Computed values

Compound  Symmetry  Theory  Remark  Lowest optical phonon at the zone centre (negative if imaginary) [cm⁻¹]
O2SrV  R-3m, no. 166  DFT-PBEsol  not the ground state  164.3